DFT results

Be2PoTe in R3m (temperature: 300) was studied in r2SCAN+rVV10, where its lattice thermal conductivity along c at 300 K by the Boltzmann equation in r2SCAN equals 33.38 W/(m K).

Within r2SCAN, for the best-conducting or the mean polarisation, Hf7Ge2N10 in P-3m1 is found to have an energy of the lowest plasmon for the best-conducting or the mean polarisation of 2.79 eV.

TlAuS in C2/m was studied in DFT-r2SCAN, where its volume equals 27.9 Å³/atom.

Within DFT-HSE06, Ba2FeWO6 in I4/mmm (temperature: 300) is found to have a share of the heat-carrying phonons' scattering that is by four-phonon collisions at 300 K by the Boltzmann equation in HSE06 of 6.5 % and a free path beyond which half of the heat is carried at 300 K by the Boltzmann equation in HSE06 of 11.3 nm.